Simulation summary

| Compound | Space group | System | Functional | Remark | Result |
|---|---|---|---|---|---|
| Pb2SiC | No. 25 | -2.4% uniaxial strain along [001] | rev-vdW-DF2 | - | longest center-to-vertex distance in the Pb coordination polyhedron 3.180 Å; average strain perpendicular to the loading direction 0.707 % |
| BaPbHfZrO6 | No. 47 | -1.5% biaxial strain in the (001) plane | GGA-PBEsol | - | longest center-to-vertex distance in the Pb coordination polyhedron 2.968 Å; strain perpendicular to the (001) plane 1.145 % |
| lead metastannate | No. 38 | +1.5% biaxial strain in the (010) plane | GGA-PBE | - | longest center-to-vertex distance in the Pb coordination polyhedron 2.667 Å; strain perpendicular to the (010) plane -0.995 % |
| Pb2SnSe3 | No. 47 | - | GGA-PBEsol | - | longest center-to-vertex distance in the Pb coordination polyhedron 3.231 Å |
| ordered PbS0.5Se0.25Te0.25 | No. 10 | -1.5% biaxial strain in the (001) plane | GGA-PBE | - | longest center-to-vertex distance in the Pb coordination polyhedron 3.195 Å; strain perpendicular to the (001) plane 1.546 % |
| Pb5C3Ge2 | No. 156 | at 1.5 GPa | r²SCAN | doubtful | longest center-to-vertex distance in the Pb coordination polyhedron 3.497 Å |
| lead(II) titanate | No. 38 | +0.75% biaxial strain in the (001) plane | GGA-PBE | - | longest center-to-vertex distance in the Pb coordination polyhedron 2.632 Å; strain perpendicular to the (001) plane -0.506 % |
| Sn2PbSi5 | No. 35 | -2% biaxial strain in the (001) plane | r²SCAN | - | longest center-to-vertex distance in the Pb coordination polyhedron 2.758 Å; strain perpendicular to the (001) plane 1.619 % |
| ordered PbS0.25Se0.5Te0.25 | No. 25 | at 3 GPa | GGA-PBEsol | - | longest center-to-vertex distance in the Pb coordination polyhedron 3.166 Å; volume change -5.503 % |
| ZrPbSi2O8 | No. 47 | at 10 GPa | GGA-PBE | - | longest center-to-vertex distance in the Pb coordination polyhedron 2.115 Å; volume change -4.814 % |
| ordered PbZr0.5Ti0.5O3 | No. 25 | +3.6% biaxial strain in the (001) plane | GGA-PBE | - | longest center-to-vertex distance in the Pb coordination polyhedron 3.031 Å; strain perpendicular to the (001) plane -6.085 % |
| SrPbZr2O6 | Pmm2 | -2.4% uniaxial strain along [010] | GGA-PBE | - | longest center-to-vertex distance in the Pb coordination polyhedron 2.528 Å; average strain perpendicular to the loading direction 0.912 % |